## RbSmO2 (R-3m), zirconium replacing samarium (Zr_Sm), in the growth that favours it most
r2SCAN with HSE06 band edges results
remark: further charges may be stable
E_f(q = +1, EF = E_VBM): -3.25 eV
E_f(q = 0, EF = E_VBM): 1.40 eV

## Na3NdSc2Te6 (C2/m), zirconium replacing neodymium (Zr_Nd), in the growth that favours it most
r2SCAN+rVV10 with HSE06 band edges results
E_f(q = +1, EF = E_VBM): -0.93 eV
E_f(q = 0, EF = E_VBM): 0.09 eV
E_f(q = -1, EF = E_VBM): 1.48 eV

## CsTmZnSe3 (Cmcm), vacancy on the cesium sublattice (V_Cs), in the growth that favours it most
r2SCAN+rVV10 with HSE06 band edges results
remark: further charges may be stable
E_f(q = 0, EF = E_VBM): 1.38 eV
E_f(q = -1, EF = E_VBM): 1.55 eV

## CaZn2As2 (P-3m1), oxygen replacing arsenic (O_As), in the growth that favours it most
r2SCAN with HSE06 band edges results
E_f(q = +1, EF = E_VBM): 1.56 eV
E_f(q = 0, EF = E_VBM): 2.25 eV
E_f(q = -1, EF = E_VBM): 2.69 eV